Calculated properties

MnCo2Ir6 in Cmcm, #63; r2SCAN meta-GGA; shear modulus: 150 GPa; Young's modulus: 382 GPa
Zr3Ta2Zn3C in P63/mcm, #193, (21-30) facet; DFT (PBEsol); surface energy: 2.10 J/m2
BaLaYSnOS in Cmcm, #63; r²SCAN+rVV10; density: 5.81 g/cm³; energy above competing phases: 233 meV/atom; cohesive energy: 5.41 eV/atom; states at Fermi level: 0.40 per eV per atom
PbZn11Te8Se4 in P1, #1; r²SCAN+rVV10; bulk modulus: 49 GPa